Calculated properties

Sc4Au3Tl (R-3m), at 3 GPa | DFT-PBEsol | volume 19.2 Å³/atom